Simulation summary

[HSE06 hybrid DFT] wurtzite gallium(III) nitride, Si_Ga defect, charge-state-specific ground-state geometry (remark: not checked against measurements): relaxation volume ΔV_rel of the +1 charge state, Fermi energy at the valence band edge = -5.1 Å³, relaxation volume (charge state +1, electron reservoir at the CBM) = 1.0 Å³, linear strain dependence of the formation energy under in-plane biaxial tension on (001), defect charge +1, Fermi level pinned at the valence band edge = 73 meV/%, rate of change of formation energy with axial tensile strain, stress applied along [100] only, charge +1, electron chemical potential at the valence band maximum = 25 meV/%
[TASK on r²SCAN geometries] Ti-substituted InGaZnO4 (R3m, 11.1% of the Zn sublattice, 1.4×10²¹ cm⁻³), crystalline, separate Ga and Zn layers, periodic dopants (q = 0), undoped r2SCAN cell, w/o SOC (remark: not checked against measurements): cell volume times rms matrix element of the dopant potential between conduction states separated by 0.73 Å⁻¹ and lying 1.51 eV from the band edge = 21 eV Å³
[PBE0-D3(BJ)//ωB97X-D3(BJ)] Cl atom loss from gaseous SnF2Cl2 to form SnF2Cl (remark: not checked against measurements): bond dissociation energy at 0 K = 3.49 eV
[harmonic transition-state theory on RPBE//rev-vdW-DF2] the reaction CH3CH* → CH3* + CH* on Al/Co-terminated CoAl(110): decadic logarithm of the forward rate coefficient in s⁻¹ at 200 °C = -0.8, decadic logarithm of the forward rate coefficient in s⁻¹ at 300 °C = 1.5, decadic logarithm of the forward rate coefficient in s⁻¹ at 400 °C = 3.2, common logarithm of the rate constant of the back reaction in s⁻¹ per site, at 300 °C and unit coverages = 1.1
[ωB97M-V//ωB97X-D3(BJ)] gas-phase reaction WO2H2⁻ → WO2H⁻ + H (remark: not checked against measurements; a ground state's spin is unsure; spin-contaminated): D(0 K) = 3.34 eV
[HSE06 on r²SCAN geometries] amorphous In-Ga-Zn oxide (In:Ga:Zn = 1:3:2), Ga atom (neighbours O at 1.84, 1.85 and 1.87 Å; nearest metal Ga at 2.59 Å; 1.94 Å from the defect) with the most spin in its sphere at an O vacancy holding one H (charge 0; as H on metal; the missing O was bonded to 2 Ga and 1 Zn; nearest metals Ga at 1.6 Å, Ga at 1.9 Å, Zn at 2.2 Å, Ga at 3.2 Å and Ga at 3.3 Å) (remark: a learned potential made the glass; this form is never the stable one in HSE06): s contribution to the local spin moment in the PAW sphere = 0.115 electrons, α minus β p-electron population in the atom's PAW sphere = 0.119 electrons, d contribution to the atomic spin moment inside the PAW sphere = 0.011 electrons
[B2GP-PLYP-D3(BJ)//ωB97X-D3(BJ)] reaction AlH(NH3)(g) + e⁻ → AlH(g) + NH3⁺(g) + 2e⁻ (remark: not checked against measurements): thermodynamic threshold (T = 0 K) = 10.55 eV
[r²SCAN+rVV10] Ru(0001)-p(2×2)-O (θ = 1/4, hcp sites), surface Ru atom (bonded to 9 Ru, and to 2 C of the adsorbate; 1.0 Å below the adsorbate-free surface's top heavy atom) beside intact adsorbed hexafluorobutadiene, adsorption density 0.99 nm⁻² (remark: at best metastable, as a reacted form is lower; a bond of the surface opens): Ru-Ru bond length (min) = 2.61 angstrom, largest bonded Ru–Ru distance = 2.78 angstrom, shortest Ru(surface)–C(adsorbate) bond length = 2.15 angstrom, d_max(Ru–C) to the adsorbate = 2.21 angstrom
[r2SCAN meta-GGA] fcc Cu(100) with one adsorbed Cl atom per cell, 102 Å² surface cell (remark: not checked against measurements): fraction of reflected electrons with conserved in-plane wavevector = 0.78, interband reflection probability of electrons = 0.00
[harmonic transition-state theory on optB88-vdW//rev-vdW-DF2] the reaction SiHOC(CF3)(CHC(CF3)(O))* → hfac* + SiH* on Rh(111), hfac: hexafluoroacetylacetonate (remark: the same calculation in rev-vdW-DF2 missed its lab check on barriers): decadic logarithm of the forward rate coefficient in s⁻¹ at 200 °C = 6.6, decadic logarithm of the forward rate coefficient in s⁻¹ at 300 °C = 7.7, decadic logarithm of the forward rate coefficient in s⁻¹ at 400 °C = 8.5, common logarithm of the rate constant of the back reaction in s⁻¹ per site, at 300 °C and unit coverages = 9.8
[r2SCAN meta-GGA] wurtzite GaN containing 33.3 at.% scandium relative to total cations, (0001) film, +1% biaxial strain, Ga32Sc16N48 SQS cell, homogeneous polarization switching via the h-BN-like structure (remark: not checked against measurements): polarization reversal barrier = 272.5 meV per formula unit, ΔE(reversed − initial), same dopant site occupancy = 0.7 meV per formula unit
[one-shot HSE06 on r²SCAN+rVV10 orbitals and geometries] a free-standing (001) film of 7 cation layers cut from rutile (P42/mnm) GeO2, bare (remark: not checked against measurements; the k-mesh can miss a band edge): depth of the bulk conduction band minimum below the mean vacuum level of the two faces = 4.46 eV
[rev-vdW-DF2//r²SCAN+rVV10] initially clean Al(111) after adsorption of 14.5 Cl atoms per nm², 0.83 nm² slab cell (remark: a rebuilt layer, which a real surface needn't reach; r2SCAN+rVV10 missed its lab check on level shifts): surface work function = 5.81 eV, work function shift with respect to the unmodified surface = 1.57 eV
[PBE0-D3(BJ)//ωB97X-D3(BJ)] gas-phase dissociative ionization e⁻ + BMe(OH)2 → BMe(OH)⁺ + OH + 2 e⁻ (remark: not checked against measurements): thermodynamic threshold (T = 0 K) = 12.39 eV
[r²SCAN+rVV10] HI on bare TiO2 anatase (101), molecular adsorption, coverage 0.86 nm⁻² (remark: not checked against measurements; at best metastable, as a reacted form is lower in r2SCAN+rVV10): electronic adsorption energy ΔE_ads, exothermic negative = -0.54 eV
[ωB97X-D3(BJ)] gaseous CoMe(CO), name: carbonyl(methyl)cobalt: Hirshfeld charge q(Co) = 0.29 e, methyl ligand charge (Hirshfeld) = -0.28 e, net Hirshfeld charge on coordinated CO = -0.01 e, spin population (Hirshfeld) of the cobalt atom = 2.08, spin population on the CH₃ ligand from Hirshfeld analysis = 0.01, Hirshfeld fragment spin population ρ_spin of the carbonyl ligand = -0.10